Simulation summary

Crystal & Symmetry & Method & Magnetic moment per atom [Bohr magnetons per atom] \\
\hline
Sc$_{2}$SBr$_{2}$ & R-3m & r²SCAN+rVV10 & 0.00 \\